Compound  Case  Theory  Remark  Stable charge state at the a-Al₂O₃ VBM [e]  Thermodynamically stable charge state for E_F at the a-Al₂O₃ CBM [e]
an O vacancy with added Cl near the interface of amorphous Al2O3 on amorphous SiO2  0.6 Å into the amorphous Al2O3 from interface 1  TASK  one site in one model; shallow levels aren't counted; includes a wider rearrangement of the stack; its depth differs with its charge  1  -1